Formula, Symmetry, Theory, Remark, Formation energy [eV/atom]
InAl₅As₆, P3m1, DFT (LDA), doubtful: it includes the strain energy of another functional's geometry, -0.43